crystal; space group; theory; calculated bandgap of the photodiode absorber [eV]
Ca3Al2O6; I4/mmm; HSE06, without spin-orbit coupling; 4.21